DFT results

compound, case, theory, remark, ΔΦ [eV]
clean Cu(111), "ordered monolayer of the thiol C12H26S (R-SH → RS* + ½ H2, R = dodecyl), 3.64 × 10¹⁴ molecules/cm², 1 per cell", optB88-vdW on rev-vdW-DF2 geometries, this kind of calculation missed its lab check; without the metal adatoms that real thiolates bind; such changes were mostly too negative; noisy by about 0.05 eV, -0.90